Calculated properties

We ran PBE+U on sodium chromium oxide (Na$_{4}$Cr$_{2}$O$_{5}$) [Fddd] and found that its lattice parameter a is 5.930 Å, its b lattice parameter is 9.285 Å and its lattice parameter c is 20.24 Å.

We ran r²SCAN+D3(BJ) on ReMo₃S₆Te₂ [Imm2, No. 44] (ε_biax = -0.75% in the (010) plane) and found that its lattice parameter a is 3.203 Å, its b lattice parameter is 26.02 Å, its lattice parameter c is 5.577 Å, its mass density is 6.586 g/cc, its average nearest-neighbour interatomic distance is 2.449 Å and its shortest center-to-vertex distance in the Re coordination polyhedron is 2.405 Å.

When Ge$_{2}$SiSn [Pmc2$_{1}$] is calculated with r²SCAN, the lattice parameter a is 4.089 Å, the b lattice parameter is 7.124 Å, the lattice parameter c is 6.780 Å, the mass density is 4.910 g/cc and the average nearest-neighbour interatomic distance is 2.460 Å.

When ruthenium aluminum silicide (Ru$_{3}$Al$_{2}$Si) [Cmmm] ((100) in-plane biaxial strain of +3%) is calculated with r²SCAN, the lattice parameter a is 4.096 Å, the b lattice parameter is 12.89 Å, the lattice parameter c is 3.040 Å, the mass density is 7.969 g/cc, the average nearest-neighbour interatomic distance is 2.553 Å and the shortest center-to-vertex distance in the Si coordination polyhedron is 2.551 Å.

We ran r²SCAN on zirconium tantalum molybdenum carbide (ZrTa$_{2}$Mo$_{2}$C$_{5}$) [C2/m] ((100) in-plane biaxial strain of +2%) and found that its lattice parameter a is 10.46 Å, its b lattice parameter is 3.220 Å, its lattice parameter c is 8.016 Å, its mass density is 10.04 g/cc, its average nearest-neighbour interatomic distance is 2.158 Å and its shortest center-to-vertex distance in the Zr coordination polyhedron is 2.287 Å.

We ran r²SCAN on hafnium niobium nitride (Hf$_{4}$NbN$_{4}$) [I4/m] and found that its lattice parameter a is 7.035 Å, its lattice parameter c is 4.537 Å, its mass density is 12.76 g/cc, its average nearest-neighbour interatomic distance is 2.207 Å, its shortest center-to-vertex distance in the Hf coordination polyhedron is 2.201 Å and its longest Hf bond length in the first coordination shell is 2.269 Å.

We ran r²SCAN+rVV10 on BrPdS [C2/m] ((001) in-plane biaxial strain of +1.5%) and found that its lattice parameter a is 13.10 Å, its b lattice parameter is 3.488 Å, its lattice parameter c is 7.158 Å, its mass density is 5.206 g/cc, its average nearest-neighbour interatomic distance is 2.299 Å and its shortest center-to-vertex distance in the Br coordination polyhedron is 2.505 Å.

We ran r²SCAN on tantalum niobium tungsten carbide (TaNb$_{6}$WC$_{4}$) [P3m1] ((0001) in-plane biaxial strain of -0.5%) and found that its lattice parameter a is 3.106 Å, its lattice parameter c is 19.76 Å, its mass density is 9.760 g/cc, its average nearest-neighbour interatomic distance is 2.177 Å, its shortest center-to-vertex distance in the W coordination polyhedron is 2.131 Å and its longest W bond length in the first coordination shell is 2.131 Å.

We ran PBEsol on Mn5B2 [C2/c] and found that its lattice parameter a is 11.22 Å, its b lattice parameter is 4.372 Å, its lattice parameter c is 5.225 Å, its mass density is 7.737 g/cc, its average nearest-neighbour interatomic distance is 2.038 Å and its β (conventional cell) is 97.17 degrees.

We ran r²SCAN on CrPt$_{2}$Cd intermetallic [P4/mmm] (+1.2% uniaxial strain parallel to [110]) and found that its lattice parameter a is 2.860 Å, its lattice parameter c is 7.699 Å, its mass density is 14.62 g/cc, its average nearest-neighbour interatomic distance is 2.718 Å, its shortest center-to-vertex distance in the Pt coordination polyhedron is 2.670 Å and its longest Pt bond length in the first coordination shell is 2.918 Å.

We ran r²SCAN on indium gallium aluminum nitride (InGa$_{3}$Al$_{2}$N$_{6}$) [R3] ((11$\bar{2}$0) in-plane biaxial strain of -3%) and found that its lattice parameter a is 5.484 Å, its lattice parameter c is 15.13 Å, its mass density is 5.697 g/cc, its average nearest-neighbour interatomic distance is 1.904 Å, its shortest center-to-vertex distance in the In coordination polyhedron is 2.098 Å and its longest In bond length in the first coordination shell is 2.118 Å.

When BSb$_{2}$Ti$_{2}$Zr$_{4}$ [Amm2] is calculated with r²SCAN, the lattice parameter a is 3.759 Å, the b lattice parameter is 12.68 Å, the lattice parameter c is 7.308 Å, the mass density is 6.819 g/cc, the average nearest-neighbour interatomic distance is 2.683 Å and the shortest center-to-vertex distance in the Zr coordination polyhedron is 2.558 Å.